First-principles data

compound  space group  case  method  remark  result
Ti7O13  P-1, triclinic  -  r2SCAN+U  -  phonon free energy Fph(50 K) 71 meV atom⁻¹; phonon free energy Fph(100 K) 70 meV atom⁻¹; phonon free energy Fph(200 K) 64 meV atom⁻¹; phonon free energy Fph(298 K) 51 meV atom⁻¹; phonon free energy Fph(600 K) -25 meV atom⁻¹; phonon free energy Fph(1000 K) -181 meV atom⁻¹
ordered In0.25Al0.75BO3  R32, rhombohedral  holes  HSE06+SOC  The holes are so heavy that they may hop rather than move in bands, which the calculation assumes  Seebeck coefficient S at T = 300 K and doping concentration 1e+18 cm⁻³ 816 μV/K; Seebeck coefficient S at T = 300 K and doping concentration 1e+19 cm⁻³ 617 μV/K; Seebeck coefficient S at T = 300 K and doping concentration 1e+20 cm⁻³ 419 μV/K; Seebeck coefficient S at T = 300 K and doping concentration 1e+21 cm⁻³ 216 μV/K
Ba2SrS3  P-3m1, trigonal  holes  HSE06+SOC  -  maximum PF/τ at 300 K 17 ×10¹⁰ W/(m K² s); maximum PF/τ at 600 K 49 ×10¹⁰ W/(m K² s); maximum PF/τ at 900 K 69 ×10¹⁰ W/(m K² s)
LaMg3Bi3  R-3  electrons  HSE06+SOC  -  Seebeck coefficient S at T = 900 K and doping concentration 1e+18 cm⁻³ 61 μV/K; Seebeck coefficient S at T = 900 K and doping concentration 1e+19 cm⁻³ -136 μV/K; Seebeck coefficient S at T = 900 K and doping concentration 1e+20 cm⁻³ -307 μV/K; Seebeck coefficient S at T = 900 K and doping concentration 1e+21 cm⁻³ -125 μV/K